With r2SCAN, we obtain for CrSnO4 (I-4m2) a lattice parameter a of 3.795 angstrom, a c lattice constant of 10.07 angstrom, a volumetric mass density of 5.375 g/cm3, an average nearest-neighbour interatomic distance of 1.941 angstrom and a min. internuclear distance of 1.931 angstrom. Calculations on a substitutional germanium impurity at the phosphorus site (Ge(P)) in TiP2O6F2 (#147) (1 in 6) with r2SCANh yield a calculated gap between the highest occupied and lowest unoccupied levels of 0.000 eV. Calculations on Pt3Co (110) (#47) (4.4 Å film) with PBEsol+DMFT yield a long-time d-shell moment in the paramagnet (maximum over sites) of 1.804 μ_B and a maximum instantaneous local moment of a d shell of 2.002 μ_B. With PBEsol, we obtain for Ru4Co3NiAl8 (I4/mmm) an average volume per atom of 12.4 Å3/atom. Calculations on the (110) surface of ScZrZn2 (Fm-3m) (4.7 Å film) with HSE12s+SOC (remark: doubtful) yield a DOS near EF (about ±0.2 eV) of 0.812 states/eV per atom. Calculations on a neutral vacancy on the zinc sublattice (V(Zn)) (site 3 of 3) in Zn3HgMg2S6 (#8) (36-atom cell, from the pure elements) with LDA (remark: doubtful: it includes the strain energy of another functional's geometry) yield a formation energy of 3.92 eV. Calculations on Cu13Ni2 (#2) with PBEsol yield a DOS near EF (about ±0.4 eV) of 0.425 states/eV per atom. Calculations on a neutral vacancy on the zinc sublattice (V(Zn)) (site 1 of 2) in Zn2CdO3 (#4) (24-atom cell) with HLE17 yield a M_tot per cell of 1.988 μ_B and a largest atomic spin magnetic moment of 0.451 μ_B.